Simulation summary

V2RuIrRh8 intermetallic (C2/m, monoclinic) | r²SCAN | electronic DOS in a window of about ±0.4 eV centered on the Fermi energy: 0.886 states/eV per atom | polycrystalline shear modulus in the Voigt-Reuss-Hill approximation: 164.8 GPa | polycrystalline Young's modulus (Hill): 414.2 GPa | ΔE_mix vs. Cmmm VIrRh4 and Cmmm VRuRh4: -0.898 meV per atom | Poisson's ratio νH in the Hill approximation: 0.257 | longitudinal wave velocity of the polycrystalline aggregate: 6.368 km/s
Ba2Mg6Ga3 (P31m), Sn substituting for Ga, 1 in 9 | r²SCAN | electronic DOS in a window of about ±0.4 eV centered on the Fermi energy: 0.596 states/eV per atom